r2SCAN meta-GGA gives AlTi on amorphous ZrO2 (remark: a learned potential made the glass; this method failed a lab check: effective work function on HfO₂) an effective work function (EWF) of 3.783 eV.
r²SCAN+rVV10 predicts that Cu(001) on NiGe(111) (MnP structure) has a separation work of 2.77 J/m², a Wad (capped at 2γ_metal) of 2.77 J/m², a θc of 68 ° and an equilibrium interfacial distance d0 of 1.78 Å.
r²SCAN+rVV10 predicts that a cubic LaRu2(111)/β-Lu2Si2O7(110) stack has a d_min (film–substrate) of 2.20 Å and an interface dipole potential step ΔV of -0.29 eV.
r²SCAN+rVV10 predicts that a C49 ZrSi2(001)/cubic ScPtSb(110) stack (remark: this method failed a lab check: work of separation) has an ideal work of separation (W_sep) of 1.99 J/m².
r²SCAN+rVV10 gives I4/mcm Pt3Ge(112) on Fm-3m Ac(110) an ideal work of separation (W_sep) of 5.16 J/m², a d_min (film–substrate) of 2.83 Å and a work function of the film minus that of the substrate of 2.20 eV.
r²SCAN with HSE06 band edges predicts that the interface between TaSi2 and Si(001), with interfacial Ba (remark: this method failed its lab check) has an n-SBH of 0.20 eV and a p-SBH of 0.92 eV.
r²SCAN+rVV10 with HSE06 band edges gives Fm-3m CoSi2(111) on Fm-3m KI(100) (remark: this method failed a lab check: a barrier's change between two metals on one substrate) an n-SBH of 3.09 eV and a p-SBH of 1.62 eV.
r²SCAN+rVV10 gives a cubic MgPd(110)/orthorhombic ScGe(111) stack an ideal work of separation (W_sep) of 2.09 J/m², a d_min (film–substrate) of 2.67 Å and a work function of the film minus that of the substrate of -0.11 eV.
r2SCAN meta-GGA predicts that the interface between CoSi and AlSb(110) has an interface energy of 1.57 J/m².
r²SCAN+rVV10 with HSE06 band edges predicts that MAX-phase Ti2AlN(0001)/cubic C(111) (remark: this method failed a lab check: a barrier's change between two metals on one substrate) has an n-SBH of 4.31 eV and a p-SBH of 0.99 eV.
r²SCAN+rVV10 with HSE06 band edges predicts that hexagonal MgB2(10-10)/tetragonal InGaAs2(112) [zincblende (110)] (remark: this method failed a lab check: a barrier's change between two metals on one substrate) has an n-SBH of -0.01 eV and a p-SBH of 0.57 eV.
r²SCAN with HSE06 band edges gives AuPb3 on CdZnTe2(110) (remark: this method failed its lab check) an n-SBH of 0.72 eV and a p-SBH of 0.76 eV.
r²SCAN+rVV10 predicts that P63/mmc Zr(0001) on P63/m Ca5P3O12F(0001) (remark: this method failed a lab check: work of separation) has an ideal work of separation (W_sep) of 1.12 J/m².
r²SCAN+rVV10 with HSE06 band edges predicts that P6222 NbGe2(0001) on P42/ncm AuBr(001) (remark: this method failed a lab check: a barrier's change between two metals on one substrate) has an n-SBH of 1.61 eV and a p-SBH of 0.89 eV.
r²SCAN+rVV10 gives a B20 PdGa(100)/fcc Co(100) stack an ideal work of separation (W_sep) of 3.30 J/m², a d_min (film–substrate) of 2.43 Å and a work function of the film minus that of the substrate of 0.15 eV.
dielectric-dependent PBE0 gives the interface between amorphous Ga0.9Y0.1O0.91N0.39 and 1L WSe2 (remark: a learned potential made the glass; this method failed its lab check) a calculated electronic band gap of the insulating layer of 3.528 eV.
r2SCAN meta-GGA gives the interface between amorphous Hf0.6Nb0.4O2.2 and SiGe3 (remark: a learned potential made the glass; this method failed its lab check) a volumetric mass density of the gate dielectric of 6.234 g/cm^3 and an optical permittivity of the dielectric of 3.920.
HSE06+SOC gives the SiSn (Sn content 9.375%)/Si0.6875Ge0.28125Sn0.03125 interface on Si0.5Ge0.5(001) a conduction-band edge of the second layer above that of the first layer of 0.112 eV, a valence-band edge of the first layer above that of the second layer of -0.025 eV, a calculated bandgap of the first layer of 0.839 eV and a calculated bandgap of the second layer of 0.927 eV.
r²SCAN+rVV10 predicts that 1L SnSe2 supported on Sb(0001) has a work of adhesion W_adh for rigid separation of 0.277 J/m², a monolayer–substrate separation of 3.252 Å, a contact work function of 4.354 eV and a vacuum level (VL) shift due to the added sheet of 0.830 eV.
r²SCAN+rVV10 with HSE06 band edges predicts that orthorhombic TiGe2(010)/cubic KCl(110) (remark: this method failed a lab check: a barrier's change between two metals on one substrate) has an n-SBH of 2.02 eV and a p-SBH of 4.57 eV.
r²SCAN+rVV10 with HSE06 band edges predicts that hexagonal C(0001)/InSe(0001) [P-6m2] (remark: this method failed a lab check: a barrier's change between two metals on one substrate) has an n-SBH of 0.00 eV and a p-SBH of 1.10 eV.
a dielectric-dependent hybrid+SOC predicts that the β-(Al0.125Ga0.875)2O3/β-(Al0.625Ga0.375)2O3 interface on β-Ga2O3(010) has a conduction-band edge of the second layer above that of the first layer of 1.016 eV, a calculated bandgap of the first layer of 5.240 eV and a calculated bandgap of the second layer of 6.367 eV.
r²SCAN with hybrid band edges gives the interface between amorphous Ta0.9Sr0.1O2.35 and GaN (remark: a learned potential made the glass; this method failed a lab check: barrier for electrons) a conduction band discontinuity (barrier for electrons) of 1.43 eV.
HSE06+SOC gives the GaSb/InAsSb (Sb content 6.25%) interface on InAs(001) a conduction-band edge of the second layer above that of the first layer of -0.900 eV, a valence-band edge of the first layer above that of the second layer of 0.501 eV, a calculated bandgap of the first layer of 0.610 eV and a calculated bandgap of the second layer of 0.212 eV.